Computed values

MgPbSn2Se4 (P2/m) / r2SCAN0 / calculated band gap: 0.29 eV
MgIn2Se4 (P-42m) / TPSSh / calculated band gap: 1.88 eV
NaBrF₂ (R3̄m) / HSE06 / calculated band gap: 3.28 eV
AlB₂ (P6/mmm) / r²SCAN / calculated band gap: 0.00 eV
Fe₂Co (P3̄m1) / WC / calculated band gap: 0.00 eV
Pd2Zn3 (P-3m1) / LDA (VWN) / calculated band gap: 0.00 eV
W₄S₄Te₃Se (Cm) / rMS-RPBEl (remark: doubtful: the gap is so narrow that the bands may be crossed or inverted) / calculated band gap: 0.06 eV
LaMn₂SiN (Cmcm), -1.5% strain applied along the [100] axis / HSE06 (remark: doubtful: the gap is so narrow that the bands may be crossed or inverted) / calculated band gap: 0.10 eV